Computed values

* clean Mo(100) + 5.1 F/nm², recoil ejection of F from the surface, kick along the outward normal to the F atom, which has 2 F-Mo bonds to the surface and is outermost, 0.79 nm² cell at 0 K: r2SCAN meta-GGA pre-kick mean F-Mo bond length to the surface 2.14 Å, Bader charge on the kicked F atom before the kick -0.69 e, average Bader charge on the bonded Mo neighbours prior to recoil 0.24 e